DFT results

Compound	Symmetry	Functional	Mass per unit volume [g cm⁻³]	Formation energy ΔEcp relative to the most competing phases [meV per atom]	Cohesive energy of the solid [eV per atom]	Total DOS at the Fermi energy [per eV per atom]
TaGaCo2S6	P63/mmc	r2SCAN+rVV10	5.57	72	4.74	0.29
Al4Rh3Ni	I4/mmm	r2SCAN	7.64	34	5.43	0.34